Computed values

IrRh$_{5}$Al$_{6}$ (#12), substitutional Ga impurity at the Al site (Ga$_\text{Al}$) (next to 2 Ir and 6 Rh), 1 in every 18 substituted by LDA → average DOS within approximately ±0.4 eV of the Fermi level 0.350 states/eV per atom
MgAgF$_{4}$ (#14) by r²SCAN → average DOS within approximately ±0.4 eV of the Fermi level 0.301 states/eV per atom